{"formula": "PrRhGe2", "sg": "Cmcm, No. 63", "xc": "r2SCAN", "shear modulus [GPa]": 42, "Young's modulus of elasticity [GPa]": 111}